DFT results

Ba9Zr8SnO27 (space group P-31m); DFT-r2SCAN; heat of formation -3.48 eV/atom
Li<sub>3</sub>Pt<sub>2</sub>In<sub>3</sub> (space group P-4m2); DFT-r2SCAN; heat of formation -0.63 eV/atom
Bi<sub>13</sub>Sb<sub>2</sub> (space group C2/m); r²SCAN+rVV10; heat of formation 0.05 eV/atom
wurtzite beryllium telluride; DFT-r2SCAN; heat of formation -0.46 eV/atom